First-principles data

PBE0@PBE run on ZnO (F-43m), (110) surface, 9.8 Å film finished: calculated smallest direct gap = 3.434 eV; vs measured: bulk ZnO (zinc blende, F-43m): band gap 3.27 eV
GGA-PBE run on ordered ZnSe0.4Te0.6 (R3m), (11-20) slab, 4.2 Å thick finished: calculated smallest direct gap = 2.417 eV
HSE run on hexagonal WSi2 (P6222) finished: calculated smallest direct gap = 1.200 eV
HSE06@PBE run on Ge5Si (P3m1), (11-20) slab, 6.1 Å thick hydrogen-passivated film finished: calculated smallest direct gap = 2.114 eV
HSE06@PBE run on MgZnSe2, (11-20) film, about 8 Å thick finished: calculated smallest direct gap = 3.382 eV
HSE06@PBE run on BiSb3SeTe5 (Cm) finished: calculated smallest direct gap = 0.607 eV
LAK run on Ga2AlAs3 (I-4m2), (100) slab, 6.1 Å thick finished: calculated smallest direct gap = 1.175 eV
HSE06@PBE run on ZnTe (P6422), (10-10) slab, 13.5 Å thick finished: calculated smallest direct gap = 1.467 eV; vs measured: bulk ZnTe (F-43m): band gap 2.26 eV (bulk)